Calculations on the recoil ejection of ZnCl from the surface of wurtzite ZnO(10-10), initially bare, with O replaced by 2 Cl at 4.5 per nm² (outward-normal kick to the whole ZnCl group incl. shared ligands, 1 Zn-O, 2 Zn-Cl and 1 Cl-Zn bonds to the surface, Zn 1.23 Å below the highest atom, 1.34 nm² cell, 0 K) with r2SCAN molecular dynamics (remark: not checked against measurements; may be off, as the trajectory didn't conserve energy well) yield an estimated kinetic energy of outward center-of-mass motion of escaped Zn2Cl4 for a recoil of 9.182 eV of 0.08 eV.